optPBE-vdW run on SrMn2C2 (I4/mmm) (remark: doubtful: it includes the strain energy of another functional's geometry) finished: formation energy per atom = -0.2 eV atom⁻¹
HISS run on niobium diarsenide (C2/m), Cr(Nb) center, 6.25% Cr doping (remark: doubtful: the moment doesn't fit the electron count, so bands are partly filled on this k-mesh) finished: calculated energy of the lowest unoccupied state relative to the highest occupied state = 0.000 eV, total spin magnetic moment of the cell = 1.25 μB, largest local spin magnetic moment μ_spin = 3.245 μB
GFN1-xTB (tight binding) run on Si5C (P2/m), As(C) center, 1 of 4 replaced finished: N(E) within ~0.4 eV of E_F = 0.158 states/eV per atom
LDA run on MnReIr8 (P4/m) finished: magnetic moment = 0.2 Bohr magnetons per atom
r²SCAN+SOC run on HgBiAs (P3m1), (11-20) surface, 4.1 Å slab (remark: doubtful: it includes the strain energy of another functional's geometry) finished: E_surf = 0.2 J/m²
r²SCAN+SOC run on AuIn2 (Fm-3m), Ge substituting for In, 1 in 16 finished: N(E) within ~0.4 eV of E_F = 0.313 states/eV per atom
HSE06 run on Cd2SnS2Se (P3m1), As substituting for Se, 1 in 4 finished: calculated energy of the lowest unoccupied state relative to the highest occupied state = 0.000 eV
r²SCAN+SOC run on Si6CGe5 (Pm) finished: N(E) within ~0.4 eV of E_F = 0.060 states/eV per atom
PBEsol run on TiAl3-type Pd3In (I4/mmm) (remark: doubtful: the average over energy may be far from the value at the Fermi level itself, and can even change the other way) finished: N(E) within ~0.4 eV of E_F = 0.595 states/eV per atom
r²SCAN run on YPt4GaAl2 (R-3m) finished: N(E) within ~0.4 eV of E_F = 0.213 states/eV per atom
LDA run on Y3Ni7Ge4 (C2/m), Ni(Ge)^0 center (6-fold site), pure-element reservoirs, 28-atom supercell (remark: doubtful: it includes the strain energy of another functional's geometry) finished: formation enthalpy = 1.4 eV
MACE-MPA-0 (machine-learned potential) run on Y4S3O4 (Amm2) finished: formation energy per atom = -3.0 eV atom⁻¹